Calculated properties

crystal  space group  functional  powder SHG coefficient [pm/V]  largest second-harmonic generation d coefficient for all-parallel polarisations [pm/V]  Miller's ratio [pm/V]
BaAlF5  P212121  DFT-r2SCAN  0.11  0.16  0.065
Cu$_4$HfS$_4$  I-42m  DFT-r2SCAN  43.5  59.5  0.147